trigonal Al2 Ga1 Sb3 in No. 156 was studied in optPBE-vdW, where its volume per atom equals 30 Å³/atom. triclinic C18H12BrN3O3 in No. 2 was studied in HSE06+D3, where its volume per atom equals 10 Å³/atom. orthorhombic Ge1 Se2 Sn1 in No. 31 was studied in rev-vdW-DF2, where its volume per atom equals 25 Å³/atom. monoclinic Ge1 Hg1 Te1 in No. 12 (at p = 1.5 GPa) was studied in MS1, where its volume per atom equals 27 Å³/atom. HfVO4 in C2/m (+1.6% biaxial strain in the (001) plane) was studied in hybrid DFT (HSE06), where its volume per atom equals 13 Å³/atom. Within DFT-PBEsol, CuGe2As3 in Cc (at 1 GPa) is found to have a volume per atom of 22 Å³/atom. triclinic Ag1 Al1 Br3 H1 in No. 1 was studied in hybrid DFT (HSE06), where its volume per atom equals 32 Å³/atom. monoclinic Ge1 Si7 in No. 8 was studied in GFN1-xTB (tight binding), where its volume per atom equals 22 Å³/atom.